When a Si atom (bonded to 4 O at 1.60 to 1.74 Å; 2.9 Å from the defect's centre; 0.3 Å into the amorphous SiO2 from the interface) at an O vacancy (charge 0; 1.3 Å into the amorphous SiO2 from the interface) in a stack of non-crystalline SiO2 on the (-201) plane of beta-phase Ga2O3 is calculated with r²SCAN ΔSCF on HSE06 geometries (remark: atoms' shifts narrowly missed their lab check; one small model of the interface; the frozen core made Si's shifts 12% too large in test molecules), the Si 2p core-level shift relative to the same atom in the defect-free structure is 0.16 eV. When the reaction O-Zr(MeCp)2(OMe)* + NH3 → O-Zr(MeCp)2(NH2)* + MeOH (co-reactant's ligand exchange; following O-H* + Zr(MeCp)2Me(OMe) → O-Zr(MeCp)2(OMe)* + CH4; the grafted Zr is bonded to one O of the surface) on (101) face of α-cristobalite (SiO2) bearing 4.9 single silanols (≡Si–OH) per square nanometre (simulation cell of area 1.63 nm²) is calculated with transition-state theory on HSE06-D3(BJ)//r²SCAN+rVV10 (remark: r2SCAN+rVV10 missed its lab check on barriers; the products lie above the transition state), the log10 reaction rate (s⁻¹ per free site, from the gas, 1 Torr, 100 °C) is -1.1, the log10 reaction rate (s⁻¹ per free site, from the gas, 1 Torr, 200 °C) is -0.4, the log10 reaction rate (s⁻¹ per free site, from the gas, 1 Torr, 300 °C) is 0.1, the log10 reaction rate (s⁻¹ per free site, from the gas, 1 Torr, 400 °C) is 0.4, the base-10 logarithm of the forward reaction rate constant (s⁻¹) from the adsorbed complex at 100 °C is 2.8 and the base-10 logarithm of the forward reaction rate constant (s⁻¹) from the adsorbed complex at 200 °C is 4.8. We ran r²SCAN+rVV10//rev-vdW-DF2 on dissociation of adsorbed cyclo[C(O)CHCH2CHCHCHCHCH] into cyclo[C(O)CCH2CHCHCHCHCH]* and H* on Rh(100) (remark: not checked against measurements) and found that its reaction energy relative to isolated adsorbed species, without coadsorbate interactions is 0.48 eV. When a surface Al atom (bonded to 4 O; 2.4 Å below the adsorbate-free surface's top heavy atom) beside reacted ZrCl4 (split into Cl3Zr (on Al and O) and Cl (on Al)) on bare, unpassivated amorphous Al2O3 (adsorbed at an areal density of 0.90/nm²) is calculated with HSE06 ΔSCF on r²SCAN+rVV10 geometries (remark: its lab check passed, but had no case like this; one small patch, and a learned potential made the glass; its calibration, in a metal, may not carry over; other products may be lower), the Al 2p3/2 binding energy (referenced to the vacuum level of the adsorbate-free surface, calibrated to one measured line) is 80.41 eV. When a Zn atom (bonded to 4 O; 3.64 Å from the defect) at an O vacancy (charge 0; the missing O was bonded to 2 In and 1 Zn; nearest metals In at 1.7 Å, In at 2.2 Å, Zn at 2.4 Å, In at 3.0 Å and In at 3.1 Å) in a-In–Ga–Zn–O with cation ratio In:Ga:Zn = 2:1:3 is calculated with r2SCAN meta-GGA (remark: such values missed their lab check; a learned potential made the glass), the ⁶⁷Zn quadrupole coupling constant (C_Q) is 12.6 MHz and the electric field gradient asymmetry parameter is 0.86. As measured, the (311) surface of W (Im-3m) has a work function of 4.5 eV (bcc, single crystal, (311) face, probe-hole field emission microscopy). We ran RPBE on rescaled PBEsol geometries on the (311) surface of W (Im-3m) (unreconstructed, vicinal to (211)) (remark: not checked against measurements) and found that its E_vac − EF is 3.93 eV. When a Ga atom (neighbours O at 1.94, 1.94, 2.00 and 2.09 Å; nearest metal Zn at 2.90 Å; 1.97 Å from the defect) with the most spin in its sphere at an O vacancy with two H 2.4 and 2.7 Å away (charge +1; as H2; the missing O was bonded to 1 In, 1 Ga and 1 Zn; the metals nearest to the vacant site are Ga at 2.0 Å, Zn at 2.0 Å, In at 2.9 Å, Ga at 3.1 Å and Ga at 3.2 Å) in a-In–Ga–Zn–O with cation ratio In:Ga:Zn = 1:2:1 is calculated with LAK on r²SCAN geometries (remark: not checked against measurements; a learned potential made the glass; the isotropic part lacks core polarization; this form is never the stable one in HSE06), the A_iso(⁶⁹Ga) is 2074 MHz, the gallium-69 principal hyperfine value of least magnitude is 2001 MHz, the principal ⁶⁹Ga HFCC (middle in magnitude) is 2002 MHz and the largest-magnitude principal value of the ⁶⁹Ga hyperfine tensor is 2219 MHz. When the etch step (*Ge)GeH3 → *GeH + GeH2(g) (GeH2 leaving; once the site has reacted with 2 H2) on (2×1)-reconstructed Si0.5Ge0.5(100) surface with each dimer atom terminated by one hydrogen atom (in-plane cell area of 1.22 nm²) is calculated with RPBE//r²SCAN+rVV10 (remark: r2SCAN+rVV10 missed its lab check on barriers; a lower path may exist; one random arrangement of the alloy; the products lie above the transition state; the saddle covers only part of the step), the E_act is 1.28 eV and the ΔE_overall (maximum of later-state minus earlier-state energy, incl. desorption) is 1.39 eV. We ran rev-vdW-DF2//r²SCAN+rVV10 on the etch step (*N)Si(OH)3 + H2O(g) + H2O(g) → *NH + H2O(g) + Si(OH)4(g) (H2O breaking the last Si-N back bond, with a second H2O as the proton's relay; once the site has reacted with 2 H2O) on β-Si3N4(0001) with surface group densities of 6.0 nm⁻² for NH2 and 6.0 nm⁻² for NH (in-plane cell area of 1.50 nm²) (remark: r2SCAN+rVV10 missed its lab check on barriers) and found that its intrinsic activation barrier (referenced to the adsorbed reactants) is 1.79 eV, its transition-state energy relative to the separated reactants is 0.58 eV and its E(TS) − E(adsorbed products) is 2.03 eV. When niobium on the zirconium site paired with silicon on the zirconium site in monoclinic zirconium oxide (charge 0, spin 1/2, about C1 symmetry, nucleus: O with 3 Zr at 2.13 to 2.21 Å and 1 Nb at 2.24 Å, 2.24 Å from the atom with the most spin) is calculated with HSE06 hybrid DFT, the Fermi contact hyperfine coupling a_iso of ¹⁷O is 2.15 MHz, the anisotropic ¹⁷O hyperfine coupling constant b (A∥ = a + 2b) is -2.35 MHz, the nuclear quadrupole coupling constant of ¹⁷O is -1.38 MHz, the asymmetry parameter η is 0.45, the atomic spin population (Voronoi partitioning) is 0.028 electrons and the Np↑ − Np↓ in the atom's PAW sphere is 0.002 electrons. When F-covered NiAl(110) at a coverage of 17.3 F atoms/nm², starting from the clean surface (cell area 0.92 nm²) is calculated with r²SCAN+rVV10 (remark: a rebuilt layer, which a real surface needn't reach; from a provisional projection), the mean ICOHP in the starting surface of the aluminum–nickel back bonds that remain intact, surface Al subsequently bonded to 3 added F is -1.45 eV and the mean ICOHP of the intact Al–Ni back bonds after modification, for surface Al bonded to 3 added F is -1.95 eV. When Nb on Sn's site in free-standing monolayer 1T-SnS2 is calculated with r²SCAN+rVV10 (remark: a lower bound, as the guest's own compounds aren't counted; not checked against measurements), the formation energy at q = 0 under tin-rich conditions with body-centered cubic niobium as the Nb source is -1.15 eV and the formation energy at q = 0 under sulfur-rich conditions with body-centered cubic niobium as the Nb source is -2.53 eV. We ran HSE06 on r²SCAN geometries on InP (F-43m) with F on 3.12% of the P sites (6.1×10²⁰ cm⁻³) (periodic array of neutral dopants, at the undoped r2SCAN+rVV10 lattice, site symmetry mm2, no spin-orbit coupling) (remark: not checked against measurements) and found that its calculated intrinsic band gap of the host material is 1.397 eV. When magnesium on the indium site paired with an indium vacancy defect in bixbyite indium sesquioxide (Ia-3, cubic) (In sites: CN = 6 to O, d_avg = 2.18 Å, and CN = 6 to O, d_avg = 2.19 Å, M = 4 μB (q = +2), 3 μB (q = +1)) is calculated with r2SCAN meta-GGA (remark: the same atoms are lower as another defect; one charge would lose its carrier to a band; from an extrapolated curve; such values missed their lab check), the energy released on relaxing charge state +2 from the equilibrium geometry of charge state +1 to its own is 0.33 eV and the Huang–Rhys factor for lattice relaxation after the charge-state change +1 → +2, evaluated in charge state +2 is 9.5. We ran r²SCAN on r²SCAN+rVV10 geometries on a surface Ga atom (bonded to 3 O, and to O of the adsorbate; 0.2 Å below the adsorbate-free surface's top heavy atom) beside reacted MoO2Cl2 (split into ClMoO2 (on Ga and O) and Cl (on Ga)) on pristine β-Ga2O3(010) (adsorbed at an areal density of 0.73/nm²) (remark: the surface is metastable, as it has a lower form; other products may be lower) and found that its ground-state Bader charge of Ga is 1.88 e and its final-state Bader charge of Ga, including the core-hole charge is 2.27 e. We ran DD-PBE0 on HSE06 geometries on vanadium (V, which isn't a vacancy) on Si's site next to interstitial C in 4H-SiC (P63mc) (4H polytype, charge +1, spin 1, on the quasi-cubic site of Si, about C3v symmetry, nucleus: Si with 4 C at 1.85 to 1.96 Å and 1 V at 2.58 Å, 2.58 Å from the atom with the most spin, mean of 3 alike) (remark: the ground state is unsure) and found that its atomic spin population (Voronoi partitioning) is 0.021 electrons. When As-doped ZnSe (F-43m, 6.9×10²⁰ cm⁻³, 3.12% of Se sites substituted) (neutral dopants arranged periodically, fixed undoped r2SCAN cell, without spin-orbit interaction) is calculated with TASK on r²SCAN geometries (remark: the same calculation in HSE06 missed its lab check), the calculated Eg(charged) − Eg(neutral) for the undoped host with as many holes in jellium is 0.019 eV, the blue shift of the absorption edge of the undoped host at the same hole concentration in jellium is 0.291 eV, the optical effective mass of the undoped host with the same number of holes in a jellium background is 0.697 m₀ and the bare plasma energy of the undoped host with the same number of holes in jellium is 1.17 eV. We ran DFT (PBEsol) on SrO in the rock-salt structure with Ba occupying 1 of the 16 Sr sites in the cell (unstressed) (remark: not checked against measurements) and found that its energy referenced to 0.937 SrO and 0.063 BaO in the rock-salt structure is 13.4 meV per formula unit. We ran G0W0@ωB97X-D3(BJ)//ωB97X-D3(BJ) on gaseous GaMeF2 (name: difluoro(methyl)gallium) (remark: not checked against measurements) and found that its ionisation energy of occupied level 2, counted from the highest, degenerate levels grouped is 14.1 eV, its ionisation energy of occupied level 3, counted from the highest, degenerate levels grouped is 14.7 eV, its ionisation energy of occupied level 4, counted from the highest, degenerate levels grouped is 15.3 eV, its ionisation energy of occupied level 5, counted from the highest, degenerate levels grouped is 15.6 eV, its ionisation energy of occupied level 6, counted from the highest, degenerate levels grouped is 16.8 eV and its ionisation energy of occupied level 7, counted from the highest, degenerate levels grouped is 23.4 eV. We ran HSE06 on r²SCAN geometries on Zn2SnO4 (P4122) doped to 1.5×10²¹ cm⁻³ with Zr on the Sn sublattice (12.5% of sites) (neutral dopants arranged periodically, fixed undoped r2SCAN cell, without spin-orbit interaction) (remark: not checked against measurements) and found that its ΔE on doping of the lowest split VBM level is -0.080 eV, its spectral weight (SW) of the lowest of the levels split from the top of the valence band is 10 %, its change in energy with doping of the next-to-lowest level arising from valence band edge splitting is 0.004 eV and its SW of the 2nd-lowest VBM sublevel is 88 %. When platinum on the gallium site in zinc-blende gallium(III) phosphide (F-43m, cubic) (chemical potentials referenced to the elemental phases) is calculated with HSE06 hybrid DFT (remark: a hybrid suits this metal reservoir poorly; not checked against measurements), the energy of formation for net charge -3 with the electron chemical potential at the VBM is 6.42 eV. When a surface Zn atom (bonded to 3 O, and to O of the adsorbate; 1.5 Å below the adsorbate-free surface's top heavy atom) beside the adsorbed product of the step O-ZnMe* + H2O → O-Zn(OH)* + CH4 (earlier: ZnMe2 binds at O-H and loses Me as CH4) on hydroxylated wurtzite ZnO(0001) (5.6 bridging OH/nm²) (adsorbed at an areal density of 0.92/nm²) is calculated with PBEsol ΔSCF on r²SCAN+rVV10 geometries (remark: its lab check passed, but had no case like this; the slab has an unscreened polarization field; the slab's own field lowers the top's lines by roughly 0.2 eV against the substrate's; the product may have lower forms), the Zn 2p3/2 binding energy shift relative to the substrate peak is 0.01 eV. We ran ωB97X-D3(BJ) on the gas-phase protolysis SiH(N(CH3)2)3 + N2H4 → Si(N(CH3)2)3(NHNH2) + H2 and found that its entropy of activation at 298 K and 1 bar (singlet pathway, from separated reactants) is -190.1 J/(mol K) and its ZPE correction to the singlet barrier height measured from the isolated reactants is -3.7 kJ/mol. We ran r²SCAN on HSE06 geometries on yttrium on the hafnium site paired with zirconium on the hafnium site in ferroelectric orthorhombic hafnium dioxide (charge 0, spin 1/2, about C1 symmetry, nucleus: Zr with 7 O at 2.04 to 2.25 Å, part of the defect, 4.38 Å from the atom with the most spin) (remark: the electron may be partly the host's own; the sign means little, as η is near 1) and found that its e²qQ/h (⁹¹Zr) is -16.7 MHz.